Calculated properties

Compound  Symmetry  Method  Remark  Result
K4Sr4AsPBi2  I4mm  r2SCAN+SOC  -  ΔE_f -0.86 eV atom⁻¹
Y6InBiO2  Fm-3m  hybrid DFT (HSE06)  -  volume per atom 21.8 A^3/atom
Cd4BeS4Se  R3m  DFT (r2SCAN)  -  ΔE_f -0.79 eV atom⁻¹
CaPbGa2O5  #8  hybrid DFT (HSE06)  doubtful: it includes the strain energy of another functional's geometry  mixing energy relative to Ca2Ga2O5 and Pb2Ga2O5 in the Ima2 structure 16.48 meV/atom